First-principles data

With r2SCAN+U, we obtain for TiOF₂ (titanium oxydifluoride) in Amm2 a calculated minimum vertical gap between the valence and conduction bands of 3.09 eV.
Calculations on BaCuSF (barium copper sulfur fluoride) in P4/nmm with r2SCAN meta-GGA yield a calculated density of 5.51 g/cm^3, an E_hull (compound itself excluded from the hull) of -11 meV/atom and a cohesive energy of 4.72 eV atom⁻¹.
Calculations on KNbS₅Sr₂ in I4/mcm with r2SCAN meta-GGA yield a volume of 26.4 Å3/atom.
With r2SCAN+rVV10, we obtain for Rb₂S₂ (rubidium disulfide) in P-62m a calculated density of 2.88 g/cm^3, an E_hull (compound itself excluded from the hull) of -33 meV/atom and a cohesive energy of 3.06 eV atom⁻¹. In experiments on Rb2S2 (phase not stated), the density is 2.79 g/cm³.
Calculations on CsPo₄YZn₂ in P-3m1 with r2SCAN meta-GGA yield a volume of 37.2 Å3/atom.
With r2SCAN meta-GGA, we obtain for Ag₂O₂Zn in C2/c a heat of formation of -0.65 eV atom⁻¹.
Calculations on MgMnS₂ in R-3m with r2SCAN meta-GGA yield a calculated density of 3.37 g/cm^3, an E_hull (compound itself excluded from the hull) of 38 meV/atom and a cohesive energy of 4.07 eV atom⁻¹.
With r2SCAN+U+rVV10, we obtain for CrBr₂ (chromium dibromide) in C2/m a magnetization M of 0.00 Bohr magnetons per atom.
Calculations on Br₁₂Co₃Ti₂ in Cm with r2SCAN+U+rVV10 yield a volume of 26.6 Å3/atom.
Calculations on SrSiO₃ (strontium metasilicate) in Pnma with r2SCAN meta-GGA yield a calculated density of 3.74 g/cm^3 and a cohesive energy of 6.20 eV atom⁻¹. When SrSiO3 (hexagonal SrSiO3) is measured, the density is 3.65 g/cm³ (single crystal).
Calculations on C₃GaTa₄ in P6₃/mmc with r2SCAN meta-GGA yield a magnetization M of 0.00 Bohr magnetons per atom.
Calculations on CrO₆Y₃ in R3 (double counting: following, kelvin: 600) with PBEsol+DMFT at 600 K yield a mean long-time local moment on chromium in dynamical mean-field theory of 2.9 μB.